## Co$_2$Pd$_2$Ag$_5$Sn$_3$ in P3m1
PBE results
remark: doubtful: it includes the strain energy of another functional's geometry
alloy formation enthalpy from the P3m1 parent compounds Co$_4$Ag$_5$Sn$_3$ and Pd$_4$Ag$_5$Sn$_3$: 2.188 meV atom⁻¹

## Co$_3$PdAg$_5$Sn$_3$ in P3m1
MACE-MPA-0 (machine-learned potential) results
remark: doubtful: the cell and its end members may not have kept one structure
alloy formation enthalpy from the P3m1 parent compounds Co$_4$Ag$_5$Sn$_3$ and Pd$_4$Ag$_5$Sn$_3$: 17.66 meV atom⁻¹